PBEsol run on trigonal InPbIO₆ (P312) (remark: without LO-TO splitting) finished: highest phonon wavenumber at q = 0 (without LO–TO splitting) = 645 1/cm